Task: estimate the r2SCAN+rVV10 result for LiHF2 [R-3m].
Answer: heat of formation -2.49 eV per atom
In the lab, it shows a formation enthalpy of -945.3 kJ/mol (298 K).